compound	system	method	remark	result
thermal ALD of Ni on Ni(111) from NiCp(NO), then N2O	doses: 10 Pa for 2 s then 100 Pa for 10 s, with 5 s purges	a mean-field microkinetic model on rev-vdW-DF2 (worse than guessing on published processes)	this model missed its lab check; may miss an oxide, with no Hubbard U; the model has no sink for the precursor's carbon, so any that stays limits growth; self-limited growth	net Ni growth per cycle (400 °C) 4.7 atoms/nm²
thermal ALD of NiSi on Ni/Si-terminated NiSi(010) (axes b < a < c) from Ni(iPr-amd)2, then Si2Cl6, then H2	doses: 10 Pa for 2 s then 100 Pa for 10 s then 100 Pa for 10 s, with 5 s purges, iPr-amd: N,N'-diisopropylacetamidinate	a mean-field microkinetic model on r2SCAN+rVV10//rev-vdW-DF2 (worse than guessing on published processes)	this model missed its lab check; growth from the precursor alone may be false; the precursor already loosens a ligand as it lands; the model has no sink for the precursor's carbon, so any that stays limits growth; saturation is unsure, as dense layers rebuild the surface; self-limited growth, off the film's composition, with solid Si3N4 favoured	net Ni growth per cycle (400 °C) 1.4 atoms/nm²; net Si growth per cycle (400 °C) 0.71 atoms/nm²